Calculated properties

baddeleyite (zirconium(IV) oxide), Ti_Zr-N_O pair, charge +2, spin 1/2, on the O site with 3 Zr at a mean 2.09 Å, about C1 symmetry, nucleus: Zr with 7 O at 2.07 to 2.28 Å, 3.12 Å from the atom with the most spin by HSE06 (remark: hardly checked against measurements for such a metal; the isotropic part is numerically unsure by about 3 MHz; the isotropic part lacks core polarization) → ⁹¹Zr hyperfine interaction tensor eigenvalue closest to zero -11.7 MHz, zirconium-91 principal hyperfine coupling (intermediate in magnitude) -11.8 MHz, ⁹¹Zr principal hyperfine coupling constant of largest magnitude -17.7 MHz